formula & symmetry & case & theory & remark & result & measured \\
\hline
GaP & R-3m, No. 166 & neutral antisite Ga on the P sublattice, 28-atom simulation cell, +0.75% equibiaxial strain parallel to (0001) & PBE+SOC & - & calculated largest Eg near the Fermi energy 0.480 eV; calculated HOMO-LUMO gap 0.000 eV & GaP (F-43m): band gap 2.3 eV (p-type) \\
NbCu & P63/mmc, No. 194 & substitutional Ta on the Nb site, substitution level 1/16 & PBEsol & - & substitution energy 0.03 eV & - \\
ordered Mg0.5Zn0.5O(010) surface & Cm, No. 8 & t_film = 6.5 Å & r²SCAN & - & γ_surf 1.37 J/m² & - \\
D03 Fe3Ga & Fm-3m & (110) surface, 8.0 Å film & PBEsol & - & vacuum work function 4.82 eV & - \\
YSc2AlN4 & R3m, No. 160 & - & PBE & doubtful: the gap is so narrow that the bands may be inverted & hole conductivity effective mass (directional harmonic mean) 0.418 m_e & - \\
MgPbCSe & R3m, No. 160 & neutral antisite Se on the C sublattice, simulation box of 28 atoms & PBEsol & - & DOS near EF (about ±0.4 eV) 0.226 states/eV per atom & - \\
YVO4 & I41/amd & (110) surface, 7.5 Å film & RPBE & - & valence band maximum below the vacuum level 7.35 eV & - \\
ordered Ge0.5Si0.5O2 & C2, No. 5 & substitutional F on the O site (site 5 of 5), substitution level 1/24 & PBE & - & cell length a 9.088 angstrom; cell length b 5.173 angstrom; c lattice constant 8.574 angstrom; ⟨dNN⟩ (dopant site, 2-fold coordination) 1.787 angstrom; relative change in volume per atom 3.083 % & - \\
ordered Sc0.5Al0.5N(11-20) surface & R-3m, No. 166 & t_film = 9.2 Å & MACE-MPA-0+D3(BJ) (machine-learned potential) & - & γ_surf 3.06 J/m² & - \\
LaYAl2O6 & R32, No. 155 & - & PBE & doubtful: the cell and its end members may not have kept one structure & E_mix (ref. LaAlO3 and YAlO3, both R-3c) 15.17 meV per atom & - \\
Mo2WS3Te3 & - & sheet & PBEsol & doubtful: it includes the strain energy of another functional's geometry & E_form -0.51 eV atom⁻¹ & - \\
NiPd2Co & P-6m2, No. 187 & - & WC & - & DOS near EF (about ±0.4 eV) 1.369 states/eV per atom; spin polarisation in the vicinity of the Fermi level -70.15 %; highest spin moment of any atom 2.018 μ_B & - \\